Simulation summary

| formula | space group | functional | frequency of the lowest Γ-point optical mode (negative values denote imaginary frequencies) [1/cm] |
|---|---|---|---|
| Co₂Cu | I4/mmm | DFT (PBE) | 163.5 |
| In₃Ga₂P₂As₃ | R3m | PET-OMAD-S (machine-learned potential) | 33.59 |
| ordered MoAs₀.₅P₀.₅ | Pmn2₁ | DFT (PBEsol) | 139.8 |
| InGa₅As₆ | P31m | SevenNet-l3i5 (machine-learned potential) | 61.46 |
| TaNbCN | Cm | MACE-MPA-0 (machine-learned potential) | 152.2 |
| IrCoSi₂ | P2₁ | DFT (PBE) | 104.3 |
| InBP2 | R3m | PET-OMat-S (machine-learned potential) | 102.6 |
| Sc₂S₂Se | I-4m2 | PET-OMAD-S (machine-learned potential) | 29.04 |
| TaMoGe₂Si₂ | C2/m | SevenNet-l3i5 (machine-learned potential) | 115.1 |
| Au₆Ag | C2/m | DFT (PBEsol) | 59.57 |
| WAlBi | I4mm | PET-MAD-S 1.6 (machine-learned potential) | 117.4 |
| Ru₂SnSeS₂ | Pc | PET-MAD-S 1.6 (machine-learned potential) | 107.4 |
| MnFeTe2 | P-3m1 | PET-OMat-S (machine-learned potential) | 137.1 |
| Sc3Al2N5 | Immm | DFT (PBE) | 71.98 |
| PtCuAl₂ | P2₁ | MACE-MPA-0 (machine-learned potential) | 84.69 |
| Al₃N₂P | Imm2 | DFT (PBE) | 183.1 |